{"compound": "single Rh adatom at an A-type step on Rh(111) with 50% Bi in the edge row, at every other site", "method": "transition-state theory on PBEsol", "remark": "the same calculation in r2SCAN+rVV10 missed its lab check on barriers; the adatom is metastable, as it's lower once it enters or rearranges the surface; the added element's arrangement is assumed; the prefactor is assumed, and may be tenfold off", "exchange rate per path for step descent at 25 °C [s⁻¹]": 1.5e+08, "exchange rate per path for step descent at 100 °C [s⁻¹]": 1.2e+09, "exchange rate per path for step descent at 250 °C [s⁻¹]": 1.2e+10, "exchange rate per path for step descent at 400 °C [s⁻¹]": 4.3e+10}
{"compound": "SiMe3(NMe2) adsorbed on fluorinated anatase TiO2(001), with 4.7 terminal F per nm²", "system": "coverage 0.78 per nm², intact", "method": "r2SCAN+rVV10", "remark": "the real surface's reconstruction is left out", "shortest N-Ti bond length between adsorbate and surface [Å]": 2.24, "largest change in d(Si–N) from the free to the adsorbed molecule [Å]": 0.095, "largest change in d(C–N) from the free to the adsorbed molecule [Å]": 0.044, "largest change in d(C–H) from the free to the adsorbed molecule [Å]": -0.010}
{"compound": "amorphous phase of Hf₂Si₂O₅N₂", "system": "reaction Si-O + H2 → Si-H + H-O of one molecule with one Si-O bond, single bond site chosen for a low-lying transition state (Si–O, 1.61 Å), Si attacked with 3 O and 1 N bonded, O leaving with 1 Si and 1 Hf bonded at 97° to the bond", "method": "r2SCAN on r2SCAN+rVV10 geometries", "remark": "barely checked against measurements; a learned potential made the glass; other bonds change too; probably about 0.2 eV too low, to judge by coupled cluster on molecules; the search is unsure in glasses with a metal; the attacked bond doesn't fully break; a higher saddle may lie on the way", "TS energy (relative to the isolated molecule and bare glass) [eV]": 1.43}
{"compound": "alpha-Al2O3", "space_group": "R-3c", "system": "C on O's site next to Ga on Al's site, charge +1, spin 1/2, about C1 symmetry, nucleus: O with 3 Al at 1.81 to 1.98 Å and 1 Ga at 2.08 Å, 2.56 Å from the atom with the most spin", "method": "r2SCAN on HSE06 geometries", "remark": "this charge is never the stable one", "nuclear quadrupole coupling constant of ¹⁷O [MHz]": 2.45, "net spin within the atom's Voronoi cell [electrons]": 0.063}
{"compound": "gas-phase dissociative electron attachment e⁻ + TePhCl → TeCl + Ph⁻", "method": "ωB97M-V//ωB97X-D3(BJ)", "remark": "not checked against measurements", "thermodynamic threshold energy at 0 K [eV]": 1.56}
{"compound": "exchange reaction Ru(CH₃)₂Cl₂(g) + Al(CH₃)₃(g) → Ru(CH₃)₃Cl(g) + Al(CH₃)₂Cl(g)", "method": "PW6B95-D3(BJ) on a saddle from the learned potential OrbMol-v2", "remark": "not checked against measurements; DFT didn't confirm this saddle", "electronic energy of the singlet transition state relative to the separated reactants [kJ mol⁻¹]": -53.6}
{"compound": "interface-adjacent O vacancy for o-HfO₂(100) on a-SiO₂", "system": "1.9 Å into the amorphous SiO2 from interface 1, total charge 0, reaction: Si-Si + H2 → Si-H + H-Si", "method": "RPBE", "remark": "one path at one site in one model; may include a change elsewhere in the stack; not checked against measurements", "forward energy barrier [eV]": 2.50}
{"compound": "α-cristobalite SiO2(101) with 4.9 single silanols per nm²", "system": "band of the bend of OH bonded to Si (mixed with the Si-O stretch of OH bonded to Si; motion of the slab's own bonds; 2 modes per cell) at the reacting site before the step O-H* + HfCp2Me2 → O-Hf(C5H5)2Me* + CH4, 1.6 nm² cell", "method": "r2SCAN+rVV10", "remark": "such values missed their lab check in r2SCAN+rVV10", "mean harmonic wavenumber weighted by IR intensity [cm^-1]": 982}
{"compound": "Al₂O₃ (amorphous) between the (110) faces of two tungsten electrodes", "system": "model's 47 W atoms bonded to 14 W in the electrode in a stack", "method": "PBEsol on r2SCAN geometries", "remark": "atoms' shifts narrowly missed their lab check; one small model of the interface; the stack has a lower, rebuilt form", "mean W 4f binding energy minus its electrode-interior mean in the initial-state picture [eV]": 0.00, "W 4f ΔBE (initial state, min) vs. the electrode-interior average [eV]": -0.06, "max. initial-state W 4f BE shift vs. the mean BE inside the electrode [eV]": 0.06}
{"compound": "β-Si₃N₄(0001) with 6.0 F and 6.0 NH per nm²", "system": "Al atom (bonded to 3 Cl, and to F of the surface) of intact adsorbed AlCl3, adsorbed at a surface density of 0.67 × 10¹⁴ per cm²", "method": "PBEsol ΔSCF on r2SCAN+rVV10 geometries", "remark": "its lab check passed, but had no case like this; its calibration, in a metal, may not carry over", "Al 2p3/2 binding energy (referenced to the vacuum level of the adsorbate-free surface, calibrated to one measured line) [eV]": 80.71}
{"compound": "(111)-oriented Si with 100% of its top-layer atoms carrying one CH₃ apiece", "system": "etch step (*Si)3Si(CH3) + HCl(g) → (*Si)3SiCl + CH4(g) (HCl replacing CH3), 1.15 nm² slab model", "method": "HSE06-D3(BJ)//r2SCAN+rVV10 with a CCSD(T) cluster correction", "remark": "not checked against measurements", "adsorption energy E_ads before reaction (negative = exothermic) [eV]": -0.13, "reaction energy ΔE_r (free reactants → free products) [eV]": -1.26, "relative energy of the adsorbed product state (separated reactants = 0) [eV]": -1.36, "desorption energy of the gas-phase product [eV]": 0.10}
{"compound": "hydrolysis of the Mo–O bond in the MoO₃ cluster model MoO₂(OH)-OMoO₂OH by H2O in aqueous solution", "system": "4 extra explicit H2O, pure water, hydrolysis reaction", "method": "PBE0-D3(BJ)/SMD//B3LYP-D4", "remark": "this method missed its lab check; includes the metal's uptake of water; the metal may hold too few waters; forms with a further bridge, which can be much lower, were left out", "complexation free energy at 25 °C (reactant complex minus separated reactants) [kJ mol⁻¹]": -3.3, "Gibbs energy of activation Δ‡G from separated reactants (molybdenum–oxygen bond cleavage, T = 25 °C) [kJ mol⁻¹]": 9.0, "Gibbs free energy of the product complex relative to the separated reactants at 25 °C [kJ mol⁻¹]": 15.6}
{"compound": "gold (100) surface, bare before adsorption, with 3.0 × 10¹⁴ H atoms/cm² adsorbed", "system": "reaction 1/2 H2(g) → H(surface), A = 1.34 nm² per surface cell", "method": "rev-vdW-DF2//r2SCAN+rVV10", "remark": "r2SCAN+rVV10 missed its lab check", "mean energy change of the reaction on going from zero to this coverage [eV]": 0.07, "mean reaction energy between 0.7 nm⁻² and this coverage [eV]": 0.06}
{"compound": "SiO2 on the polar faces of GaN", "system": "O atom (bonded to 1 H at 0.97 Å, 1 Si at 1.69 Å and 1 Ga at 1.95 Å; bonded to the added H; 2.9 Å into the amorphous SiO2 from the interface at the N face (000-1) of GaN) at interstitial H (charge +1; 3.4 Å into the amorphous SiO2 from the interface at the N face (000-1) of GaN) in a stack", "method": "HSE06 ΔSCF", "remark": "atoms' shifts narrowly missed their lab check; one small model of the interface", "O 1s core-level shift (CLS) referenced to the same atom in the defect-free cell [eV]": 3.87}
{"compound": "amorphous In-Ga-Zn oxide (In:Ga:Zn = 1:4:1)", "system": "O atom (bonded to 2 Ga and 1 Zn; 3.91 Å from the defect) at interstitial H (charge -1; as H on metal; nearest metals Ga at 1.6 Å, Zn at 1.8 Å, Ga at 2.8 Å, Ga at 2.9 Å and Ga at 3.0 Å)", "method": "r2SCAN", "remark": "not checked against measurements; a learned potential made the glass; usually not the lowest form at this charge; without the cell's charged background, about 0.2 eV higher per unit of positive charge; with the core hole its sign may differ", "initial-state O 1s binding energy relative to the average for oxygen in the defect-free film [eV]": 0.65, "initial-state O 1s core-level binding energy shift relative to the same atom in the defect-free structure [eV]": -0.14}
{"compound": "interstitial H atom in the vicinity of the a-La₂O₃/a-SiO₂ interface", "system": "in amorphous La₂O₃, 3.1 Å away from interface 1, relaxed coordination 1 × La + 1 × O in charge state +1 and 3 × La in charge state -1", "method": "HSE06", "remark": "one site in one model; a metastable level; the H stays a proton, with its electrons on the stack's own atoms; this method missed its lab check; includes rebonding", "E − E_V of amorphous La₂O₃ for the vertical 0 → -1 transition [eV]": 4.89, "relaxation energy after the vertical transition from charge 0 to -1 [eV]": 2.27, "E − E_V of amorphous La₂O₃ for the vertical -1 → 0 transition [eV]": 0.05, "relaxation energy after the vertical transition from charge -1 to 0 [eV]": 2.57, "mass-weighted displacement ΔQ between charge states 0 and -1 [amu^½ Å]": 23.9}